Computed values

rVV10 run on titanium platinum selenide TiPtSe4 in P2/m, no. 10, fixed NbPtSe4 cell finished: average distance from each atom to its closest neighbor = 2.598 Å, ⟨dNN⟩ (Ti site, 6-fold coordination) = 2.616 Å
PBEsol run on NiPS3, sheet (remark: not the ground state) finished: average distance from each atom to its closest neighbor = 2.117 Å, vertical height h between the lowest and highest atoms = 2.986 Å, a = 5.729 Å, ⟨dNN⟩ (Ni site, 6-fold coordination) = 2.387 Å